Calculated properties

## Hg3KRb2Sb2 (R-3m, rhombohedral)
PBEsol results
volume: 33.3 Å³/atom

## AlCoNbPt (F-43m, cubic)
PBEsol results
volume: 14.4 Å³/atom